First-principles data

- gaseous AlF3(NCMe), name: (acetonitrile)trifluoroaluminium: binary-encounter-Bethe (BEB) theory on Hartree-Fock orbitals with an ωB97M-V threshold (remark: not checked against measurements; its ionization threshold is unsure) electron-impact ionization rate coefficient (Maxwellian electrons, kT = 2 eV) 2.8e-17 m³/s, electron-impact ionization rate coefficient (Maxwellian electrons, kT = 3 eV) 4.7e-16 m³/s, electron-impact ionization rate coefficient (Maxwellian electrons, kT = 5 eV) 5.5e-15 m³/s
- gaseous SnMe3(CH2SiMe3), name: trimethyl(trimethylsilylmethyl)tin: binary-encounter-Bethe (BEB) theory on G0W0 levels//ωB97X-D3(BJ) (remark: not checked against measurements) electron-impact ionization rate coefficient (Maxwellian electrons, kT = 2 eV) 7.9e-16 m³/s, electron-impact ionization rate coefficient (Maxwellian electrons, kT = 3 eV) 6.6e-15 m³/s, electron-impact ionization rate coefficient (Maxwellian electrons, kT = 5 eV) 4.3e-14 m³/s, electron-impact ionization rate coefficient (Maxwellian electrons, kT = 10 eV) 2.2e-13 m³/s
- gaseous YO, name: yttrium monoxide: binary-encounter-Bethe (BEB) theory on G0W0 levels//ωB97X-D3(BJ) (remark: not checked against measurements) electron-impact ionization rate coefficient (Maxwellian electrons, kT = 2 eV) 1.8e-15 m³/s, electron-impact ionization rate coefficient (Maxwellian electrons, kT = 3 eV) 7.4e-15 m³/s, electron-impact ionization rate coefficient (Maxwellian electrons, kT = 5 eV) 2.7e-14 m³/s, electron-impact ionization rate coefficient (Maxwellian electrons, kT = 10 eV) 8.5e-14 m³/s
- gaseous B(CF3), name: (trifluoromethyl)boron: binary-encounter-Bethe (BEB) theory on G0W0 levels//ωB97X-D3(BJ) (remark: not checked against measurements) electron-impact ionization rate coefficient (Maxwellian electrons, kT = 2 eV) 8.7e-17 m³/s, electron-impact ionization rate coefficient (Maxwellian electrons, kT = 3 eV) 7.6e-16 m³/s, electron-impact ionization rate coefficient (Maxwellian electrons, kT = 5 eV) 5.5e-15 m³/s, electron-impact ionization rate coefficient (Maxwellian electrons, kT = 10 eV) 3.4e-14 m³/s
- gaseous OsO2F2, name: difluorodioxoosmium: binary-encounter-Bethe (BEB) theory on G0W0 levels//ωB97X-D3(BJ) (remark: not checked against measurements) electron-impact ionization rate coefficient (Maxwellian electrons, kT = 2 eV) 7.2e-17 m³/s, electron-impact ionization rate coefficient (Maxwellian electrons, kT = 3 eV) 8e-16 m³/s, electron-impact ionization rate coefficient (Maxwellian electrons, kT = 5 eV) 7.1e-15 m³/s, electron-impact ionization rate coefficient (Maxwellian electrons, kT = 10 eV) 4.8e-14 m³/s
- gaseous cyclohexanone: binary-encounter-Bethe (BEB) theory on G0W0 levels//ωB97X-D3(BJ) (remark: not checked against measurements) electron-impact ionization rate coefficient (Maxwellian electrons, kT = 2 eV) 2.6e-16 m³/s, electron-impact ionization rate coefficient (Maxwellian electrons, kT = 3 eV) 2.4e-15 m³/s, electron-impact ionization rate coefficient (Maxwellian electrons, kT = 5 eV) 1.8e-14 m³/s, electron-impact ionization rate coefficient (Maxwellian electrons, kT = 10 eV) 1.1e-13 m³/s
- gaseous MoCpH(CO), name: carbonyl(cyclopentadienyl)hydridomolybdenum: binary-encounter-Bethe (BEB) theory on G0W0 levels//ωB97X-D3(BJ) (remark: not checked against measurements) electron-impact ionization rate coefficient (Maxwellian electrons, kT = 2 eV) 1.8e-15 m³/s, electron-impact ionization rate coefficient (Maxwellian electrons, kT = 3 eV) 9.5e-15 m³/s, electron-impact ionization rate coefficient (Maxwellian electrons, kT = 5 eV) 4.4e-14 m³/s, electron-impact ionization rate coefficient (Maxwellian electrons, kT = 10 eV) 1.9e-13 m³/s
- gaseous SnMe3(NiPr2), name: (diisopropylamido)trimethyltin: binary-encounter-Bethe (BEB) theory on Hartree-Fock orbitals with an ωB97M-V threshold (remark: not checked against measurements) electron-impact ionization rate coefficient (Maxwellian electrons, kT = 2 eV) 9.8e-16 m³/s, electron-impact ionization rate coefficient (Maxwellian electrons, kT = 3 eV) 6.5e-15 m³/s, electron-impact ionization rate coefficient (Maxwellian electrons, kT = 5 eV) 4e-14 m³/s, electron-impact ionization rate coefficient (Maxwellian electrons, kT = 10 eV) 2.1e-13 m³/s
- gaseous MoCp(OMe)2, name: (cyclopentadienyl)dimethoxomolybdenum: binary-encounter-Bethe (BEB) theory on G0W0 levels//ωB97X-D3(BJ) (remark: not checked against measurements) electron-impact ionization rate coefficient (Maxwellian electrons, kT = 2 eV) 2.3e-15 m³/s, electron-impact ionization rate coefficient (Maxwellian electrons, kT = 3 eV) 1.1e-14 m³/s, electron-impact ionization rate coefficient (Maxwellian electrons, kT = 5 eV) 5.2e-14 m³/s, electron-impact ionization rate coefficient (Maxwellian electrons, kT = 10 eV) 2.2e-13 m³/s
- gaseous Fe(NO)2, name: dinitrosyliron: binary-encounter-Bethe (BEB) theory on Hartree-Fock orbitals with an ωB97M-V threshold (remark: not checked against measurements; its ionization threshold is unsure; spin-contaminated) electron-impact ionization rate coefficient (Maxwellian electrons, kT = 2 eV) 2.6e-16 m³/s, electron-impact ionization rate coefficient (Maxwellian electrons, kT = 3 eV) 1.7e-15 m³/s, electron-impact ionization rate coefficient (Maxwellian electrons, kT = 5 eV) 9.8e-15 m³/s, electron-impact ionization rate coefficient (Maxwellian electrons, kT = 10 eV) 5.1e-14 m³/s
- gaseous HfF(NH2), name: amidofluorohafnium: binary-encounter-Bethe (BEB) theory on G0W0 levels//ωB97X-D3(BJ) (remark: not checked against measurements; the spin-orbit correction may lower a closed shell slightly too much) electron-impact ionization rate coefficient (Maxwellian electrons, kT = 2 eV) 1.4e-15 m³/s, electron-impact ionization rate coefficient (Maxwellian electrons, kT = 3 eV) 6.2e-15 m³/s, electron-impact ionization rate coefficient (Maxwellian electrons, kT = 5 eV) 2.5e-14 m³/s, electron-impact ionization rate coefficient (Maxwellian electrons, kT = 10 eV) 8.8e-14 m³/s
- gaseous CoCp(CO)(py), name: carbonyl(cyclopentadienyl)(pyridine)cobalt: binary-encounter-Bethe (BEB) theory on G0W0 levels//ωB97X-D3(BJ) (remark: not checked against measurements; a ground state's spin is unsure) electron-impact ionization rate coefficient (Maxwellian electrons, kT = 2 eV) 1.8e-15 m³/s, electron-impact ionization rate coefficient (Maxwellian electrons, kT = 3 eV) 9.9e-15 m³/s, electron-impact ionization rate coefficient (Maxwellian electrons, kT = 5 eV) 5.1e-14 m³/s, electron-impact ionization rate coefficient (Maxwellian electrons, kT = 10 eV) 2.3e-13 m³/s
- gaseous borazine: binary-encounter-Bethe (BEB) theory on G0W0 levels//ωB97X-D3(BJ) (remark: not checked against measurements) electron-impact ionization rate coefficient (Maxwellian electrons, kT = 2 eV) 2.4e-16 m³/s, electron-impact ionization rate coefficient (Maxwellian electrons, kT = 3 eV) 2.2e-15 m³/s, electron-impact ionization rate coefficient (Maxwellian electrons, kT = 5 eV) 1.6e-14 m³/s, electron-impact ionization rate coefficient (Maxwellian electrons, kT = 10 eV) 8.8e-14 m³/s
- gaseous TaF3(OH), name: trifluoro(hydroxo)tantalum: binary-encounter-Bethe (BEB) theory on G0W0 levels//ωB97X-D3(BJ) (remark: not checked against measurements) electron-impact ionization rate coefficient (Maxwellian electrons, kT = 2 eV) 1.8e-16 m³/s, electron-impact ionization rate coefficient (Maxwellian electrons, kT = 3 eV) 1.3e-15 m³/s, electron-impact ionization rate coefficient (Maxwellian electrons, kT = 5 eV) 8.8e-15 m³/s, electron-impact ionization rate coefficient (Maxwellian electrons, kT = 10 eV) 5.2e-14 m³/s
- gaseous Zr(NMe2)2(OH), name: bis(dimethylamido)(hydroxo)zirconium: binary-encounter-Bethe (BEB) theory on G0W0 levels//ωB97X-D3(BJ) (remark: not checked against measurements) electron-impact ionization rate coefficient (Maxwellian electrons, kT = 2 eV) 2.3e-15 m³/s, electron-impact ionization rate coefficient (Maxwellian electrons, kT = 3 eV) 1.1e-14 m³/s, electron-impact ionization rate coefficient (Maxwellian electrons, kT = 5 eV) 4.8e-14 m³/s, electron-impact ionization rate coefficient (Maxwellian electrons, kT = 10 eV) 2e-13 m³/s
- gaseous Zr(OEt)2, name: diethoxozirconium: binary-encounter-Bethe (BEB) theory on G0W0 levels//ωB97X-D3(BJ) (remark: not checked against measurements; a ground state's spin is unsure; spin-contaminated) electron-impact ionization rate coefficient (Maxwellian electrons, kT = 2 eV) 2.9e-15 m³/s, electron-impact ionization rate coefficient (Maxwellian electrons, kT = 3 eV) 1.2e-14 m³/s, electron-impact ionization rate coefficient (Maxwellian electrons, kT = 5 eV) 4.6e-14 m³/s, electron-impact ionization rate coefficient (Maxwellian electrons, kT = 10 eV) 1.8e-13 m³/s